Relaxed structures from a DFT study of Cu on Ga's site at the threading edge (a-type) dislocation in GaN (P63mc)

They can include metastable forms and reference structures, such as a clean host or a free molecule. Learned potentials proposed many of the starting structures, and made any amorphous part.

The defect in the dipole's cell (CuGa339N340, net moment 2 μB), relaxed in r2SCAN:
680
Lattice="27.1054 0 -0.0001 1.511 27.6512 -0.0001 0 0 10.3674" pbc="T T T"
Ga 16.187 1.615 0
Ga 19.52 1.556 0
Ga 22.861 1.605 0
Ga 12.817 1.771 0
Ga 26.25 1.755 0
Ga 2.557 1.935 0
Ga 9.426 1.948 0
Ga 4.122 4.737 0
Ga 7.866 4.755 0.001
Ga 11.897 10.135 0
Ga 13.508 12.9 0
Ga 10.53 13.127 0
Ga 7.514 13.289 -0.001
Cu 21.043 15.193 0.047
Ga 15.1 15.664 0.001
Ga 12.09 15.864 0.003
Ga 2.885 15.974 0.001
Ga 9.05 16.016 0.003
Ga 5.966 16.057 0.002
Ga 19.667 18.057 0.007
Ga 22.404 18.083 0.005
Ga 16.745 18.412 0.009
Ga 25.319 18.476 0.007
Ga 13.709 18.605 0.005
Ga 1.264 18.683 0.004
Ga 10.628 18.747 0.004
Ga 4.374 18.795 0.003
Ga 7.507 18.815 0.003
Ga 18.839 21.132 0.015
Ga 23.224 21.158 0.014
Ga 15.579 21.289 0.003
Ga 26.498 21.336 0.002
Ga 12.343 21.447 0.001
Ga 2.651 21.489 0.001
Ga 9.119 21.541 0.001
Ga 5.891 21.556 0.001
Ga 21.031 23.711 0.016
Ga 17.524 23.906 0.011
Ga 24.549 23.926 0.011
Ga 14.144 24.078 0.003
Ga 27.949 24.103 0.003
Ga 4.197 24.242 0.001
Ga 10.809 24.226 0.001
Ga 7.507 24.283 0.001
Ga 19.344 26.498 0.002
Ga 22.72 26.5 0.002
Ga 15.938 26.665 0.004
Ga 26.142 26.67 0.004
Ga 2.444 26.843 0.002
Ga 12.553 26.839 0.002
Ga 5.835 26.993 0
Ga 9.176 26.992 0
N 17.975 9.809 1.942
N 21.077 9.77 1.939
N 24.17 9.853 1.94
N 14.906 9.956 1.946
N 11.877 10.149 1.945
N 27.21 10.055 1.94
N 3.034 10.379 1.923
N 8.942 10.422 1.925
N 5.987 10.653 1.901
N 19.523 12.553 1.93
N 22.573 12.577 1.926
N 16.504 12.705 1.937
N 25.579 12.776 1.932
N 13.51 12.919 1.945
N 1.433 13.07 1.936
N 10.533 13.139 1.939
N 4.436 13.297 1.93
N 7.526 13.318 1.931
N 18.051 15.428 1.926
N 24.014 15.472 1.921
N 15.087 15.688 1.944
N 26.968 15.787 1.939
N 12.091 15.883 1.945
N 2.882 15.993 1.94
N 9.059 16.034 1.942
N 5.968 16.071 1.941
N 19.573 18.124 1.913
N 22.486 18.143 1.912
N 16.698 18.444 1.945
N 25.359 18.503 1.941
N 13.689 18.624 1.947
N 1.281 18.698 1.945
N 4.38 18.803 1.947
N 7.51 18.822 1.948
N 10.626 18.759 1.948
N 18.594 21.162 1.937
N 23.46 21.183 1.936
N 19.521 1.531 1.965
N 16.191 1.588 1.966
N 22.858 1.574 1.965
N 12.816 1.746 1.965
N 26.252 1.725 1.964
N 2.561 1.909 1.967
N 9.421 1.925 1.968
N 5.995 2.087 1.974
N 17.88 4.276 1.959
N 21.165 4.261 1.958
N 24.474 4.332 1.959
N 14.584 4.371 1.961
N 0.732 4.494 1.963
N 11.241 4.536 1.964
N 4.168 4.708 1.972
N 7.817 4.728 1.973
N 19.523 7.003 1.951
N 22.734 7.025 1.951
N 16.32 7.071 1.953
N 25.957 7.142 1.952
N 13.119 7.214 1.955
N 2.093 7.362 1.951
N 9.891 7.415 1.953
N 5.211 7.799 1.951
N 6.78 7.809 1.952
N 21.03 15.307 2.011
N 15.498 21.301 1.953
N 26.574 21.344 1.952
N 12.32 21.448 1.954
N 2.675 21.484 1.953
N 9.116 21.537 1.955
N 5.898 21.551 1.955
N 21.031 23.645 1.989
N 17.514 23.889 1.974
N 24.556 23.904 1.973
N 14.138 24.063 1.964
N 27.955 24.082 1.963
N 4.198 24.222 1.962
N 10.81 24.21 1.962
N 7.508 24.268 1.962
N 19.35 26.463 1.973
N 22.714 26.463 1.973
N 15.94 26.638 1.968
N 26.141 26.637 1.967
N 2.443 26.813 1.965
N 12.554 26.814 1.966
N 5.832 26.967 1.967
N 9.18 26.967 1.968
Ga 19.912 19.933 2.5
Ga 22.145 19.951 2.499
Ga 17.849 0.678 2.593
Ga 21.193 0.677 2.592
Ga 14.47 0.83 2.594
Ga 24.587 0.826 2.593
Ga 0.89 1.001 2.594
Ga 11.083 1.005 2.594
Ga 4.309 1.171 2.592
Ga 7.68 1.173 2.592
Ga 16.215 3.44 2.592
Ga 19.52 3.382 2.591
Ga 22.832 3.424 2.591
Ga 12.879 3.59 2.592
Ga 26.187 3.566 2.592
Ga 2.484 3.752 2.596
Ga 9.498 3.771 2.596
Ga 5.995 3.968 2.597
Ga 17.907 6.122 2.591
Ga 21.135 6.106 2.59
Ga 14.684 6.218 2.591
Ga 24.375 6.176 2.589
Ga 0.529 6.333 2.589
Ga 11.448 6.38 2.591
Ga 3.818 6.534 2.591
Ga 8.174 6.556 2.593
Ga 19.519 8.845 2.59
Ga 16.401 8.915 2.593
Ga 22.649 8.866 2.589
Ga 25.756 8.98 2.592
Ga 13.324 9.06 2.595
Ga 1.698 9.189 2.595
Ga 10.291 9.25 2.597
Ga 4.609 9.556 2.589
Ga 7.377 9.573 2.589
Ga 17.982 11.645 2.587
Ga 21.057 11.606 2.579
Ga 24.126 11.689 2.583
Ga 14.949 11.8 2.592
Ga 27.146 11.898 2.589
Ga 11.948 12.001 2.592
Ga 3.004 12.2 2.591
Ga 8.973 12.243 2.592
Ga 5.986 12.409 2.592
Ga 19.524 14.373 2.589
Ga 22.556 14.396 2.584
Ga 16.508 14.537 2.584
Ga 25.57 14.606 2.58
Ga 13.53 14.767 2.592
Ga 1.431 14.9 2.59
Ga 10.532 14.971 2.593
Ga 4.443 15.1 2.594
Ga 7.507 15.122 2.594
Ga 21.036 17.081 2.576
Ga 18.064 17.238 2.581
Ga 24.007 17.281 2.578
Ga 15.135 17.53 2.593
Ga 26.932 17.618 2.591
Ga 12.119 17.719 2.593
Ga 2.858 17.813 2.593
Ga 5.951 17.891 2.593
Ga 9.054 17.857 2.594
Ga 16.987 20.261 2.593
Ga 25.078 20.312 2.592
Ga 13.862 20.453 2.588
Ga 28.219 20.519 2.588
Ga 4.306 20.628 2.59
Ga 7.504 20.65 2.591
Ga 10.694 20.588 2.59
Ga 19.16 22.922 2.599
Ga 22.905 22.941 2.598
Ga 15.763 23.122 2.588
Ga 26.317 23.16 2.588
Ga 2.562 23.312 2.59
Ga 12.434 23.279 2.59
Ga 5.865 23.383 2.591
Ga 9.145 23.371 2.591
Ga 21.031 25.553 2.593
Ga 17.598 25.725 2.595
Ga 24.473 25.737 2.595
Ga 14.205 25.898 2.593
Ga 27.887 25.914 2.593
Ga 4.168 26.062 2.592
Ga 7.506 26.111 2.591
Ga 10.837 26.052 2.592
N 17.91 6.124 4.544
N 21.128 6.11 4.543
N 14.707 6.215 4.544
N 24.351 6.178 4.542
N 0.45 6.322 4.539
N 11.532 6.365 4.542
N 3.562 6.491 4.521
N 8.437 6.512 4.522
N 19.514 8.836 4.534
N 16.4 8.902 4.536
N 22.645 8.857 4.533
N 13.34 9.043 4.537
N 25.743 8.966 4.532
N 1.662 9.168 4.53
N 10.333 9.225 4.533
N 4.538 9.541 4.501
N 7.453 9.558 4.503
N 17.964 11.623 4.525
N 21.056 11.584 4.518
N 24.143 11.667 4.521
N 14.938 11.783 4.534
N 27.156 11.882 4.53
N 11.943 11.98 4.537
N 3.002 12.195 4.522
N 8.979 12.238 4.525
N 5.988 12.374 4.512
N 19.488 14.336 4.528
N 22.598 14.359 4.524
N 16.492 14.526 4.525
N 25.59 14.597 4.521
N 13.519 14.749 4.537
N 1.441 14.892 4.53
N 10.524 14.961 4.535
N 4.451 15.085 4.528
N 7.5 15.106 4.53
N 21.039 17.027 4.503
N 18.086 17.245 4.514
N 23.99 17.29 4.51
N 15.153 17.52 4.539
N 26.917 17.614 4.535
N 12.124 17.711 4.541
N 2.853 17.808 4.537
N 9.051 17.85 4.539
N 5.948 17.887 4.538
N 28.172 20.523 4.548
N 4.291 20.635 4.547
N 10.707 20.591 4.548
N 7.503 20.655 4.547
N 17.845 0.699 4.56
N 21.196 0.699 4.56
N 14.47 0.851 4.558
N 24.586 0.852 4.557
N 0.888 1.028 4.558
N 11.085 1.027 4.559
N 4.314 1.203 4.562
N 7.676 1.203 4.563
N 19.518 3.395 4.552
N 22.83 3.441 4.552
N 16.215 3.453 4.553
N 12.887 3.603 4.553
N 26.179 3.583 4.552
N 2.471 3.765 4.56
N 9.511 3.78 4.561
N 5.996 4.026 4.573
N 20.248 19.866 4.552
N 21.812 19.878 4.551
N 17.144 20.257 4.554
N 24.925 20.311 4.551
N 13.911 20.453 4.55
N 19.21 22.943 4.571
N 22.857 22.963 4.57
N 15.786 23.132 4.559
N 26.295 23.174 4.557
N 2.553 23.33 4.554
N 12.442 23.293 4.555
N 5.862 23.4 4.552
N 9.146 23.385 4.553
N 21.031 25.582 4.57
N 17.604 25.742 4.563
N 24.467 25.758 4.562
N 14.208 25.919 4.558
N 27.883 25.94 4.558
N 4.17 26.09 4.558
N 7.506 26.132 4.557
N 10.834 26.076 4.558
Ga 4.884 7.717 5.085
Ga 7.11 7.733 5.087
Ga 16.187 1.615 5.184
Ga 19.52 1.556 5.183
Ga 22.861 1.605 5.183
Ga 12.818 1.77 5.184
Ga 26.249 1.755 5.184
Ga 2.557 1.935 5.184
Ga 9.426 1.947 5.184
Ga 5.995 2.122 5.181
Ga 17.88 4.293 5.181
Ga 21.162 4.28 5.181
Ga 14.59 4.387 5.18
Ga 24.467 4.354 5.179
Ga 0.712 4.51 5.177
Ga 11.262 4.547 5.178
Ga 4.122 4.737 5.184
Ga 7.866 4.755 5.185
Ga 19.522 7.012 5.179
Ga 22.72 7.034 5.178
Ga 16.333 7.075 5.18
Ga 25.911 7.146 5.177
Ga 13.166 7.213 5.178
Ga 1.945 7.354 5.178
Ga 10.042 7.404 5.18
Ga 17.973 9.805 5.181
Ga 21.074 9.769 5.178
Ga 24.165 9.849 5.18
Ga 14.912 9.946 5.183
Ga 27.192 10.047 5.181
Ga 11.896 10.134 5.184
Ga 3.01 10.378 5.178
Ga 8.969 10.419 5.179
Ga 5.989 10.578 5.167
Ga 19.52 12.533 5.177
Ga 22.578 12.555 5.174
Ga 16.502 12.693 5.181
Ga 25.582 12.765 5.178
Ga 13.505 12.899 5.183
Ga 1.439 13.059 5.181
Ga 10.528 13.127 5.184
Ga 4.449 13.268 5.182
Ga 7.514 13.289 5.183
Ga 21.037 15.25 5.153
Ga 18.056 15.415 5.179
Ga 24.015 15.461 5.174
Ga 15.085 15.663 5.184
Ga 26.973 15.766 5.182
Ga 12.084 15.865 5.187
Ga 2.891 15.975 5.186
Ga 9.048 16.016 5.187
Ga 5.967 16.057 5.186
Ga 19.649 18.093 5.17
Ga 22.415 18.112 5.168
Ga 16.74 18.414 5.187
Ga 25.321 18.477 5.185
Ga 13.707 18.606 5.188
Ga 1.266 18.684 5.187
Ga 10.627 18.747 5.188
Ga 4.375 18.796 5.187
Ga 7.507 18.816 5.187
Ga 18.861 21.115 5.183
Ga 23.199 21.138 5.181
Ga 15.581 21.289 5.18
Ga 26.495 21.336 5.18
Ga 12.343 21.448 5.185
Ga 2.651 21.489 5.184
Ga 9.119 21.541 5.185
Ga 5.891 21.557 5.185
Ga 21.031 23.708 5.191
Ga 17.527 23.9 5.19
Ga 24.545 23.919 5.19
Ga 14.144 24.078 5.186
Ga 27.948 24.102 5.186
Ga 4.197 24.242 5.184
Ga 10.809 24.226 5.185
Ga 7.507 24.283 5.184
Ga 19.344 26.498 5.185
Ga 22.72 26.5 5.185
Ga 15.939 26.664 5.187
Ga 26.141 26.668 5.187
Ga 2.444 26.843 5.185
Ga 12.553 26.839 5.185
Ga 5.835 26.993 5.184
Ga 9.176 26.992 5.184
N 19.521 1.53 7.148
N 16.191 1.587 7.15
N 22.858 1.573 7.149
N 12.817 1.745 7.149
N 26.251 1.724 7.148
N 17.88 4.275 7.143
N 21.165 4.26 7.142
N 24.474 4.332 7.143
N 14.584 4.371 7.145
N 0.732 4.494 7.146
N 11.241 4.536 7.148
N 19.523 7.002 7.134
N 22.735 7.024 7.134
N 16.321 7.071 7.137
N 25.957 7.142 7.136
N 13.119 7.215 7.139
N 2.093 7.362 7.135
N 9.892 7.416 7.137
N 5.211 7.799 7.135
N 6.78 7.81 7.136
N 17.976 9.809 7.125
N 21.077 9.766 7.121
N 24.171 9.853 7.123
N 14.906 9.957 7.13
N 11.878 10.149 7.129
N 27.209 10.056 7.124
N 3.034 10.38 7.107
N 8.942 10.422 7.109
N 5.987 10.654 7.084
N 19.528 12.542 7.104
N 22.57 12.564 7.101
N 16.508 12.707 7.123
N 25.575 12.779 7.118
N 13.512 12.92 7.128
N 1.431 13.071 7.119
N 10.534 13.14 7.123
N 4.435 13.297 7.114
N 7.526 13.318 7.115
N 21.036 15.281 7.07
N 18.056 15.434 7.108
N 24.014 15.48 7.102
N 15.093 15.688 7.129
N 26.964 15.787 7.124
N 12.093 15.883 7.129
N 2.88 15.993 7.124
N 9.059 16.034 7.126
N 5.968 16.071 7.125
N 19.593 18.101 7.088
N 22.467 18.122 7.085
N 16.709 18.445 7.127
N 25.349 18.504 7.123
N 13.695 18.624 7.131
N 1.276 18.699 7.128
N 4.379 18.803 7.131
N 7.51 18.822 7.132
N 10.628 18.759 7.132
N 18.656 21.148 7.126
N 23.401 21.17 7.124
N 15.511 21.304 7.134
N 26.562 21.346 7.133
N 12.325 21.447 7.138
N 2.671 21.484 7.137
N 9.117 21.537 7.139
N 5.897 21.55 7.139
N 14.14 24.061 7.147
N 27.953 24.081 7.147
N 4.197 24.222 7.146
N 10.81 24.209 7.146
N 7.508 24.267 7.146
N 2.443 26.812 7.149
N 12.555 26.814 7.149
N 2.561 1.909 7.151
N 9.421 1.925 7.152
N 5.995 2.087 7.158
N 4.168 4.708 7.155
N 7.818 4.728 7.157
N 21.031 23.64 7.171
N 17.521 23.88 7.156
N 24.551 23.895 7.155
N 19.35 26.461 7.157
N 22.714 26.461 7.156
N 15.941 26.635 7.152
N 26.14 26.634 7.151
N 5.831 26.966 7.151
N 9.18 26.967 7.151
Ga 17.849 0.677 7.776
Ga 21.193 0.676 7.776
Ga 14.47 0.828 7.777
Ga 24.586 0.825 7.777
Ga 0.889 1 7.778
Ga 11.084 1.004 7.778
Ga 4.309 1.171 7.775
Ga 7.68 1.173 7.775
Ga 16.215 3.439 7.775
Ga 19.52 3.382 7.775
Ga 22.832 3.423 7.775
Ga 12.879 3.589 7.776
Ga 26.187 3.565 7.775
Ga 2.484 3.752 7.78
Ga 9.498 3.771 7.78
Ga 5.995 3.968 7.781
Ga 17.907 6.122 7.774
Ga 21.135 6.105 7.773
Ga 14.684 6.218 7.775
Ga 24.375 6.175 7.773
Ga 0.529 6.333 7.773
Ga 11.448 6.38 7.774
Ga 3.818 6.534 7.775
Ga 8.174 6.556 7.777
Ga 19.519 8.844 7.774
Ga 16.402 8.915 7.777
Ga 22.65 8.864 7.773
Ga 25.756 8.98 7.776
Ga 13.325 9.061 7.779
Ga 1.698 9.19 7.779
Ga 10.292 9.25 7.78
Ga 4.609 9.557 7.773
Ga 7.377 9.573 7.773
Ga 17.985 11.645 7.778
Ga 21.057 11.598 7.77
Ga 24.124 11.687 7.775
Ga 14.951 11.802 7.777
Ga 27.144 11.9 7.773
Ga 11.95 12.001 7.777
Ga 3.002 12.201 7.775
Ga 8.974 12.244 7.776
Ga 5.986 12.41 7.775
Ga 19.525 14.361 7.766
Ga 22.562 14.383 7.757
Ga 16.514 14.538 7.779
Ga 25.567 14.607 7.775
Ga 13.533 14.767 7.777
Ga 1.428 14.901 7.775
Ga 10.534 14.971 7.777
Ga 4.442 15.101 7.778
Ga 7.507 15.122 7.778
Ga 21.038 17.039 7.784
Ga 18.061 17.232 7.776
Ga 24.011 17.277 7.773
Ga 15.139 17.531 7.778
Ga 26.929 17.619 7.776
Ga 12.122 17.719 7.777
Ga 2.855 17.814 7.777
Ga 5.95 17.891 7.777
Ga 9.055 17.857 7.778
Ga 19.835 19.844 7.768
Ga 22.225 19.865 7.766
Ga 16.987 20.263 7.774
Ga 25.078 20.315 7.772
Ga 13.867 20.453 7.772
Ga 28.215 20.519 7.772
Ga 4.304 20.628 7.774
Ga 7.505 20.65 7.775
Ga 10.696 20.588 7.774
Ga 19.169 22.93 7.788
Ga 22.898 22.949 7.787
Ga 15.765 23.125 7.775
Ga 26.316 23.162 7.774
Ga 2.561 23.312 7.774
Ga 12.435 23.279 7.774
Ga 5.864 23.383 7.775
Ga 9.145 23.371 7.775
Ga 21.031 25.554 7.777
Ga 17.599 25.721 7.777
Ga 24.472 25.734 7.777
Ga 14.205 25.897 7.777
Ga 27.886 25.913 7.777
Ga 4.168 26.062 7.776
Ga 7.506 26.11 7.775
Ga 10.837 26.052 7.776
N 17.845 0.699 9.744
N 21.196 0.699 9.743
N 14.469 0.851 9.741
N 24.586 0.853 9.74
N 0.888 1.028 9.742
N 11.084 1.027 9.742
N 4.314 1.203 9.746
N 7.675 1.203 9.746
N 19.518 3.395 9.736
N 22.83 3.44 9.735
N 16.215 3.453 9.736
N 12.886 3.603 9.737
N 26.18 3.583 9.736
N 2.472 3.765 9.744
N 9.511 3.78 9.745
N 17.909 6.122 9.728
N 21.128 6.108 9.726
N 14.707 6.215 9.727
N 24.351 6.177 9.725
N 0.45 6.322 9.723
N 11.532 6.366 9.725
N 3.562 6.492 9.704
N 8.437 6.512 9.706
N 19.514 8.832 9.717
N 16.4 8.9 9.72
N 22.645 8.852 9.716
N 13.341 9.044 9.721
N 25.743 8.965 9.716
N 1.661 9.169 9.714
N 10.333 9.226 9.717
N 4.537 9.542 9.685
N 7.453 9.559 9.686
N 17.968 11.616 9.714
N 21.056 11.572 9.706
N 24.137 11.662 9.711
N 14.942 11.785 9.718
N 27.152 11.885 9.713
N 11.945 11.982 9.72
N 2.999 12.197 9.706
N 8.98 12.238 9.709
N 5.987 12.375 9.696
N 19.496 14.303 9.662
N 22.592 14.332 9.651
N 16.513 14.531 9.716
N 25.569 14.602 9.712
N 13.529 14.751 9.722
N 1.432 14.893 9.714
N 10.528 14.961 9.718
N 4.448 15.086 9.712
N 7.5 15.106 9.713
N 21.046 17.044 9.659
N 18.089 17.244 9.699
N 23.99 17.292 9.696
N 15.157 17.522 9.722
N 26.915 17.616 9.718
N 12.126 17.711 9.724
N 2.852 17.808 9.721
N 9.051 17.85 9.723
N 5.947 17.887 9.721
N 20.244 19.886 9.711
N 21.82 19.902 9.709
N 17.145 20.256 9.728
N 24.925 20.312 9.726
N 13.912 20.453 9.732
N 28.171 20.523 9.73
N 4.291 20.635 9.73
N 10.707 20.59 9.731
N 7.503 20.655 9.73
N 15.786 23.131 9.744
N 26.295 23.174 9.742
N 2.554 23.33 9.738
N 12.442 23.293 9.739
N 5.862 23.399 9.736
N 9.146 23.385 9.736
N 17.603 25.744 9.745
N 24.468 25.761 9.744
N 14.208 25.919 9.742
N 27.883 25.94 9.741
N 4.17 26.089 9.741
N 7.506 26.132 9.74
N 10.834 26.076 9.742
N 5.996 4.027 9.757
N 19.208 22.951 9.757
N 22.86 22.972 9.755
N 21.031 25.583 9.753
Ga 4.883 7.718 10.269
Ga 7.11 7.733 10.271
Ga 5.995 2.122 10.364
Ga 17.88 4.292 10.365
Ga 21.163 4.279 10.364
Ga 14.59 4.386 10.363
Ga 24.467 4.353 10.363
Ga 0.712 4.51 10.361
Ga 11.261 4.548 10.361
Ga 19.522 7.009 10.363
Ga 22.72 7.031 10.362
Ga 16.332 7.074 10.363
Ga 25.911 7.145 10.361
Ga 13.166 7.213 10.362
Ga 1.945 7.355 10.362
Ga 10.042 7.404 10.363
Ga 17.975 9.801 10.365
Ga 21.074 9.764 10.362
Ga 24.163 9.847 10.364
Ga 14.914 9.947 10.366
Ga 27.19 10.049 10.364
Ga 3.01 10.379 10.361
Ga 8.969 10.419 10.363
Ga 5.989 10.578 10.351
Ga 19.531 12.544 10.36
Ga 22.563 12.571 10.356
Ga 16.51 12.694 10.363
Ga 25.573 12.767 10.36
Ga 1.435 13.06 10.364
Ga 4.448 13.268 10.366
Ga 18.111 15.406 10.36
Ga 23.961 15.454 10.356
Ga 26.959 15.767 10.366
